Computed values

formula	system	theory	remark	result
amorphous SiO2 with 4.1 OH per nm²	reaction [C6H5O3P]H* + MoO2Cl2 → [C6H5O3P]MoO2Cl* + HCl at a full inhibitor layer of phenylphosphonic acid (bound by PhPO3H2 + OH* → PC6H6O3* + H2O; 3.4 per nm²), less one molecule per cell,, 1.45 nm² cell	rev-vdW-DF2//r2SCAN+rVV10	not checked against measurements; one patch of a glass that a learned potential made; the slab has a lower form	transition-state energy relative to the separated reactants -0.23 eV; barrier height measured from the adsorbed state 0.94 eV
bare W(110)	reaction [C4H9S]* + HfCp(NMe2)3 → NMe2* + [C4H9S]Hf(C5H5)(NMe2)2 (HfCp(NMe2)3 = (cyclopentadienyl)tris(dimethylamido)hafnium) at a full inhibitor layer of butanethiol (bound by BuSH → C4H9S* + ½ H2; 6.1 per nm²), less one molecule per cell,, 1.48 nm² cell	r2SCAN+rVV10	not checked against measurements; from a constrained structure, not a true saddle; the reference layer relaxed to a lower form	transition-state energy relative to the separated reactants 6.89 eV; barrier height measured from the adsorbed state 7.54 eV
amorphous Si3N4 with 4.3 NH2 and 4.3 NH per nm², carrying the product of Ru(PhEt)(Et-chd) → Ru(PhEt)* + Et-chd	reaction Ru(PhEt)* + H2 → Ru(PhEt)(H2) (which leaves the surface, with the co-reactant's H-H bond parted), 1.16 nm² cell	HSE06-D3(BJ)//r2SCAN+rVV10	not checked against measurements; a higher saddle may lie on the way; a lower path may exist; a spin crossing wasn't calculated; its edge-sharing tetrahedra may be unusually reactive; its electronic state is in doubt; one patch of a glass that a learned potential made; the precursor's own reaction is doubtful; the reference surface relaxed to a lower form; the slab has a lower form; the surface rearranged as it relaxed	transition-state energy relative to the separated reactants 0.38 eV
hydroxylated wurtzite ZnO(0001) (5.6 bridging OH/nm²)	reaction SiMe3(NMe2) → SiMe3* + NMe2* (SiMe3(NMe2) = (dimethylamino)trimethylsilane), 1.08 nm² of surface per supercell	HSE06-D3(BJ)//r2SCAN+rVV10	r2SCAN+rVV10 missed its lab check on barriers; a lower path may exist; an unconfirmed saddle; the polar slab has an unscreened field; the saddle may be that of another motion	transition-state energy relative to the separated reactants -0.29 eV